First-principles data

crystal & space group & theory & result \\
\hline
Co$_4$Fe$_3$Ti & No. 47 & r²SCAN & ε$_2$^inter(3 eV) 24; ε$_2$^inter(5 eV) 5.6 \\
AuLu$_2$ & No. 62 & r²SCAN & average interband contribution to Im(ε) in the 800–2500 nm range 28 \\